DFT results

When cubic SnPtLi₂ (F4̄3m, No. 216) is calculated with DFT-PBEsol, the lowest optical phonon at the zone centre (negative if imaginary) is 137.0 cm⁻¹, the electron-phonon coupling constant λ is 0.416 and the electrons' mean free path at 300 K is 10.74 nm.
When hexagonal Sn₂CGe (P6₃mc, No. 186) is calculated with DFT (LDA) (remark: without LO-TO splitting), the top optical phonon is 551 cm-1.